- InGaZnO4, recoiling O atom, layered, Ga/Zn-ordered structure, axes b < a < c, bonded to 3 In and 1 Zn, 182-atom cell at 0 K, kicked along [0.04 1 0.49], 31° from pointing at a bonded neighbour, on a line that passes 1.1 Å from the O atom 2.6 Å ahead: r²SCAN molecular dynamics (remark: may be off, as a trajectory didn't conserve energy well) farthest excursion of the struck atom (after a recoil of 18.8 eV) 2.96 Å, farthest excursion of the struck atom (after a recoil of 20.6 eV) 3.94 Å
- SiC [P63mc], C primary knock-on atom (PKA), polytype 4H, site: one of the inequivalent positions, coordination: 4 Si, cell: 192 atoms at 0 K, recoil direction: [0.45 0.55 -1 0.12], angle to bonded-neighbor direction: 26°, impact parameter: 0.8 Å to C lying 3.0 Å ahead: r²SCAN molecular dynamics farthest excursion of the struck atom (after a recoil of 11.9 eV) 0.97 Å, farthest excursion of the struck atom (after a recoil of 17.2 eV) 1.48 Å, farthest excursion of the struck atom (after a recoil of 20.6 eV) 2.11 Å, farthest excursion of the struck atom (after a recoil of 24.8 eV) 2.83 Å, farthest excursion of the struck atom (after a recoil of 29.7 eV) 3.22 Å, farthest excursion of the struck atom (after a recoil of 35.7 eV) 3.66 Å
- AlF3, Al primary knock-on atom (PKA), α-AlF3, 6-fold F-coordinated knock-on atom, 176-atom supercell, 0 K, kick direction about 3° from [0001], 52° from the nearest bond, impact parameter 1.4 Å to the F atom 1.1 Å ahead: r²SCAN molecular dynamics farthest excursion of the struck atom (after a recoil of 8.29 eV) 1.29 Å, farthest excursion of the struck atom (after a recoil of 9.09 eV) 1.96 Å, farthest excursion of the struck atom (after a recoil of 9.95 eV) 2.23 Å, farthest excursion of the struck atom (after a recoil of 11.9 eV) 2.43 Å
- WSe2, Se primary knock-on atom (PKA), 2H stacking, CN = 3 (W), N = 150 atoms, T = 0 K, lattice from r2SCAN+rVV10, recoil tilted ~3° from [10-10], 65° from the vector to a bonded atom, impact parameter b = 1.5 Å for the W 3.9 Å downrange: r²SCAN molecular dynamics farthest excursion of the struck atom (after a recoil of 6.91 eV) 1.36 Å, farthest excursion of the struck atom (after a recoil of 9.95 eV) 1.74 Å, farthest excursion of the struck atom (after a recoil of 11.9 eV) 2.05 Å, farthest excursion of the struck atom (after a recoil of 14.3 eV) 2.44 Å, farthest excursion of the struck atom (after a recoil of 17.2 eV) 2.82 Å, farthest excursion of the struck atom (after a recoil of 20.6 eV) 3.21 Å
- SiO2, recoiling Si atom, α-quartz structure, bonded to 4 O, 180-atom cell at 0 K, kicked along [-0.41 0.18 0.24 -1], 51° from pointing at a bonded neighbour, on a line that passes 1.2 Å from the O atom 1.1 Å ahead: r²SCAN molecular dynamics farthest excursion of the struck atom (after a recoil of 32.6 eV) 3.63 Å, farthest excursion of the struck atom (after a recoil of 35.7 eV) 5.72 Å, farthest excursion of the struck atom (after a recoil of 39.1 eV) 7.22 Å, farthest excursion of the struck atom (after a recoil of 42.8 eV) 7.89 Å
- GaN [P63mc], Ga primary knock-on atom (PKA), wurtzite, PKA bonded to 4 N, 192-atom supercell at 0 K, recoil along [-0.52 1 -0.48 0.13], 41° from the nearest bond direction, impact parameter 0.5 Å to the Ga atom 3.2 Å ahead: r²SCAN molecular dynamics farthest excursion of the struck atom (after a recoil of 35.7 eV) 2.69 Å, farthest excursion of the struck atom (after a recoil of 42.8 eV) 2.86 Å, farthest excursion of the struck atom (after a recoil of 46.9 eV) 3.39 Å, farthest excursion of the struck atom (after a recoil of 51.4 eV) 3.05 Å